At the HSE06-D3(BJ)//r2SCAN+rVV10 level, the etch step (*N)2(*NH)Si(CF3) + HCl(g) → (*N)2(*NH)SiCl + CHF3(g) (HCl replacing CF3) on β-Si3N4(0001) with surface group densities of 6.0 nm⁻² for NH2 and 6.0 nm⁻² for NH (1.50 nm² slab model) (remark: r2SCAN+rVV10 missed its lab check on barriers; a higher saddle may lie on the way; a proton is already shared or passed in the adsorbed state) shows an activation energy from the adsorbed state of 3.15 eV.
At the HSE06-D3(BJ)//r2SCAN+rVV10 level, the reaction O-SiH3* + H2O2 → O-SiH2(OH)* + H2O (oxidant's insertion; following O-H* + SiH3(NiPr2) → O-SiH3* + HNiPr2; the grafted Si is bonded to one O of the surface) on hydroxylated (101) surface of α-cristobalite SiO2, 4.9 OH nm⁻², all single silanols (lateral cell area of 1.63 nm²) (remark: not checked against measurements) shows an activation energy from the adsorbed state of 1.11 eV.
At the PBE0-D3(BJ) on r2SCAN+rVV10 geometries level, the reaction Si-H + HBr → Si-Br + H2 of one molecule with one Si-H bond in hydrogenated amorphous Si network (H12Si108) in which 10% of the atoms are H (at a 1.5 Å bond chosen as representative, where the Si under attack has one H neighbor at 1.50 Å and three Si at 2.38, 2.39 and 2.41 Å, and the leaving H is bound to 1 Si) (remark: barely checked against measurements; a learned potential made the glass; probably about 0.2 eV too low, to judge by coupled cluster on molecules) shows a barrier height from the molecule's lowest-energy configuration adjacent to the bond of 0.18 eV.
According to HSE06-D3(BJ)//r2SCAN+rVV10 with a ωB97M-V cluster correction, the reaction Si2Cl6(g) → Si2Cl5* + Cl* (dissociative adsorption) at two bonded surface atoms (bare Ge and bare Ge) on otherwise H-covered Ge(110) (1.36 nm² cell) (remark: r2SCAN+rVV10 missed its lab check on barriers) has an activation energy from the adsorbed state of 0.58 eV, a ΔE_TS with reactants at infinite separation as reference of -0.03 eV, a reverse reaction barrier of 1.63 eV and a maximum uphill energy along the reaction pathway, from any state to any later one of 0.58 eV.
According to HSE06-D3(BJ)//r2SCAN+rVV10 with a ωB97M-V cluster correction, the reaction Si-H* + Al(iBu)3 → Si-Al(iBu)2* + isobutane (ligand exchange on a hydrogen-ended surface) on Si(100)-(2×1), with one H on each dimer atom (1.18 nm² cell) (remark: not checked against measurements; crowded by its periodic images) has an activation energy from the adsorbed state of 1.26 eV, a saddle-point energy relative to the reactant asymptote of 0.28 eV, a reverse activation energy relative to the adsorbed products of 1.60 eV and an overall barrier for reaction and desorption, taken as the largest uphill energy difference from any earlier to any later state of 1.26 eV.
At the RPBE//r2SCAN+rVV10 level, the reaction TiCl3* → TiCl2* + Cl* (further dissociation; following TiCl4 → TiCl3* + Cl*; the grafted Ti is bonded to two O of the surface) on clean ZnO(10-10) (wurtzite) (lateral cell area of 1.34 nm²) (remark: not checked against measurements) shows an activation energy E_a of 0.32 eV and a reverse reaction barrier of 0.90 eV.
According to HSE06-D3(BJ)//r2SCAN+rVV10, the reaction O-H* + TaCl5 → O-TaCl4* + HCl (first ligand exchange) on hydroxylated hexagonal La2O3(0001) surface with 10.0 OH/nm² (lateral cell area of 1.20 nm²) (remark: r2SCAN+rVV10 missed its lab check on barriers; a higher saddle may lie on the way; other bonds change too; the saddle covers only a later part of the step; the saddle may be that of another motion) has an activation energy from the adsorbed state of 1.55 eV and an energetic span of the reaction path, desorption included (largest rise from any state to a later one) of 1.87 eV.
At the PBE0-D3(BJ) on r2SCAN+rVV10 geometries level, the reaction Ti-O + NH3 → Ti-NH2 + H-O of one molecule with one Ti-O bond in amorphous-phase TiSi2O6 (at the bond site of the lowest-energy saddle point identified) (remark: barely checked against measurements; a learned potential made the glass; probably about 0.2 eV too low, to judge by coupled cluster on molecules; the search is unsure in glasses with a metal; a higher saddle may lie on the way) shows a barrier height from the molecule's lowest-energy configuration adjacent to the bond of 1.00 eV.
According to rev-vdW-DF2//r2SCAN+rVV10, the ligand transfer F* + SiBr4 → Br* + SiFBr3, which hands Br to a top Al atom (originally bonded to 6 F) on sixfold-coordinated site on the α-AlF3 (01-12) surface (A = 1.92 nm² per surface cell) (remark: r2SCAN+rVV10 missed its lab check on barriers; the saddle may be that of another motion) has a barrier height measured from the initial state of the reaction path of 0.33 eV, a saddle-point energy relative to the separated reactants of -0.16 eV and a reverse activation energy from the adsorbed products of 0.39 eV.
At the HSE06-D3(BJ)//r2SCAN+rVV10 level, the reaction O-H* + Sn(NEtMe)4 → O-Sn(NEtMe)3* + HNEtMe (first ligand exchange) on hydroxylated rutile SnO2 (110) surface with terminal and bridging OH densities of 4.7 and 4.7 nm⁻² respectively (lateral cell area of 1.29 nm²) (remark: r2SCAN+rVV10 missed its lab check on barriers; a barrierless path may exist; a lower path may exist; crowded by its periodic images; other bonds change too; sensitive to the slab's thickness) shows an activation energy from the adsorbed state of 0.02 eV, a ΔE_TS with reactants at infinite separation as reference of -1.12 eV and a reverse activation energy from the adsorbed products of 0.85 eV.
At the ωB97M-V//r2SCAN+rVV10 with a CCSD(T) cluster correction level, the reaction O-H* + Si2Cl6 → O-Si(SiCl3)Cl2* + HCl (first ligand exchange; SiCl3 = trichlorosilyl) on Si0.5Ge0.5(100), with OH on each dimer's Si and H on its Ge, on alternate sides of the row (1.22 nm² cell) (remark: r2SCAN+rVV10 missed its lab check on barriers; one random arrangement of the alloy) shows an activation energy from the adsorbed state of 0.69 eV, a ΔE_TS with reactants at infinite separation as reference of 0.04 eV, a reverse activation energy from the adsorbed products of 1.09 eV and an energetic span of the reaction path, desorption included (largest rise from any state to a later one) of 0.69 eV.
According to HSE06-D3(BJ)//r2SCAN+rVV10, the ligand transfer F* + SiCl4 → Cl* + SiFCl3, which hands Cl to a top In atom (originally bonded to 3 O and 3 F) on fluorine-terminated bixbyite-type In2O3(111) with a F surface density of 3.4 nm⁻² (A = 1.78 nm² per surface cell) (remark: r2SCAN+rVV10 missed its lab check on barriers; the reagent may bind far more strongly at the surface's O) has an activation energy from the adsorbed state of 0.72 eV and an effective barrier including desorption, defined as the largest rise from any state to a later state of 0.72 eV.
At the r2SCAN+rVV10 level, the etch step *HfF2 + HF(g) → *HfF2-F + H (on 1 O), where F is shared with Hf (HF splitting its H-F bond; once the site has reacted with 2 HF) on bare (001) surface of monoclinic HfO2 (A = 1.06 nm² per surface cell) (remark: not checked against measurements; a barrierless path may exist; a higher saddle may lie on the way; a lower path may exist; the saddle covers only a later part of the step; the saddle may be that of another motion; the surface is metastable, as it has a lower form) shows an activation energy from the adsorbed state of 0.35 eV and a saddle-point energy relative to the separated reactants of -0.30 eV.
At the r2SCAN on r2SCAN+rVV10 geometries level, the reaction Al-O + NH3 → Al-NH2 + H-O of one molecule with one Al-O bond in amorphous-phase Al3O3N (one typical site, r(Al–O) = 1.98 Å, CN of attacked Al = 3 O + 2 N, CN of leaving O = 3 Al, θ(Al–O–Al) = 88°, 123° from the reacting bond) (remark: barely checked against measurements; a learned potential made the glass; other bonds change too; probably about 0.2 eV too low, to judge by coupled cluster on molecules; the search is unsure in glasses with a metal; next to no barrier is left with zero-point energy) shows a barrier height from the molecule's lowest-energy configuration adjacent to the bond of 0.06 eV.
According to r2SCAN+rVV10, the reaction H2O(g) + Cl* → OH* + HCl(g) (exchange with a surface group; the molecule's H atom bonds to the surface group's Cl atom, and the rest of the molecule stays on the surface) at a surface Ga atom on otherwise clean GaN(10-10) (a neighbouring N bears H, 1.32 nm² cell) (remark: not checked against measurements; no saddle was found) has an activation energy from the adsorbed state of 2.76 eV.
At the rev-vdW-DF2//r2SCAN+rVV10 level, the ligand transfer F* + Al(CH3)3 → CH3* + AlF(CH3)2, which hands CH3 to a top Al atom (originally bonded to 3 O and 3 F; already with 2 CH3 in place of as many F) on fluorine-passivated α-Al2O3(0001) with 15.3 fluorine atoms per nm² (A = 1.37 nm² per surface cell) (remark: r2SCAN+rVV10 missed its lab check on barriers; a lower path may exist; a surface atom is also pulled from its site; other bonds change too; the saddle may be that of another motion) shows an activation energy from the adsorbed state of 1.04 eV, a saddle-point energy relative to the separated reactants of 0.63 eV, a barrier for the reverse step, starting from an intermediate of 0.73 eV and an effective barrier including desorption, defined as the largest rise from any state to a later state of 1.56 eV.